{"compound": "dried a-SiO2 with strained, exposed Si atoms and 1.4 free OH groups per nm²", "system": "C atom (bonded to 3 C and Hf; one of 2 alike) of intact adsorbed Hf(MeCp)2Me(OMe), coverage 0.69 per nm²", "method": "r2SCAN ΔSCF on r2SCAN+rVV10 geometries", "remark": "not checked against measurements; one small patch, and a learned potential made the glass; the surface is metastable, as it has a lower form", "core-level C 1s binding-energy shift (relative to C bonded to 3 C and Hf in gaseous Hf(MeCp)2Me(OMe)) [eV]": -0.23, "initial-state part of the C 1s shift (relative to C bonded to 3 C and Hf in gaseous Hf(MeCp)2Me(OMe)) [eV]": 0.53, "final-state (screening) part of the C 1s shift (relative to C bonded to 3 C and Hf in gaseous Hf(MeCp)2Me(OMe)) [eV]": -0.76}